low quartz (SiO₂), (F_{O}–B_{Si}) defect complex, charge 0, atom: F with 1 Si at 1.59 Å, part of the defect by HSE06 ΔSCF on r2SCAN geometries (remark: such values missed their lab check, which had only other elements) -> F 1s XPS chemical shift vs. F on the O site (q = +1) -3.65 eV
clean monoclinic HfO₂(1̄11) surface, F atom (bonded to 2 Hf of the surface) of reacted XeF2 (split into Xe (on Hf) and 2 × F (on Hf)), adsorption density 0.76 nm⁻² by r2SCAN ΔSCF on r2SCAN+rVV10 geometries (remark: not checked against measurements; other products may be lower) -> F 1s core-level shift with respect to Xe-bound F in gaseous XeF₂ -1.09 eV, ΔBE_initial(F 1s) vs. F bonded to Xe in XeF₂(g) -0.05 eV, F 1s BE shift due to final-state effects, referenced to F bound to Xe in XeF₂ vapor -1.04 eV
hydroxylated α-Al₂O₃(0001) surface with 15.3 bridging OH groups per nm², F atom (in F4P; bonded to P; F-P 1.55 Å; one of 2 alike) of reacted PF5 (split into F4HOP (with OH from the slab, with no bond to the surface) and F (on Al)), adsorption density 0.73 nm⁻² by HSE06 ΔSCF on r2SCAN+rVV10 geometries (remark: not checked against measurements; other products may be lower) -> shift in fluorine 1s binding energy from the average for nonequivalent fluorine atoms bonded to phosphorus in PF₅ vapor -2.15 eV